{"formula": "Ag_3/GaAs(110) (clean surface)", "case": "lowest-energy non-flat-lying structure", "xc": "r2SCAN+rVV10", "shortest Ag-Ag distance in the cluster [Å]": 2.61, "distance to the nearest surface As atom [Å]": 2.58, "cluster net charge from Bader analysis [e]": 0.14, "net spin magnetization of the cluster by Hirshfeld partitioning [Bohr magnetons]": 0.4, "adhesion energy of the cluster to the support, without cluster relaxation energy (positive = attractive) [eV]": 2.88}
{"formula": "silver cluster containing 6 atoms, supported on tantalum(110)", "case": "lowest-energy non-flat-lying structure", "xc": "r2SCAN+rVV10", "shortest Ag-Ag distance in the cluster [Å]": 2.69, "distance to the nearest surface Ta atom [Å]": 2.74, "cluster net charge from Bader analysis [e]": -1.89, "net spin magnetization of the cluster by Hirshfeld partitioning [Bohr magnetons]": 0.0, "adhesion energy of the cluster to the support, without cluster relaxation energy (positive = attractive) [eV]": 11.74}
{"formula": "Ag_5 cluster on the bare buckled-dimer Si(100) surface in its p(2×2) cell", "case": "lowest-energy non-flat-lying structure", "xc": "r2SCAN+rVV10", "shortest Ag-Ag distance in the cluster [Å]": 2.66, "distance to the nearest surface Si atom [Å]": 2.46, "cluster net charge from Bader analysis [e]": -0.02, "net spin magnetization of the cluster by Hirshfeld partitioning [Bohr magnetons]": 0.0, "adhesion energy of the cluster to the support, without cluster relaxation energy (positive = attractive) [eV]": 8.46}